DFT results

compound & symmetry & method & cohesive energy missed by the RPA [eV per atom] \\
\hline
CaFe2O4-type magnesium aluminum oxide & - & derived from diffusion Monte Carlo on cohesion (with LDA's fixed nodes) and from the RPA on formation and cohesion (on r²SCAN's orbitals) & 0.22 \\
Al2 C3 Mg1 Si1 & Pnma & derived from diffusion Monte Carlo on cohesion (with LDA's fixed nodes) and from the RPA on formation and cohesion (on r²SCAN's orbitals) & 0.27 \\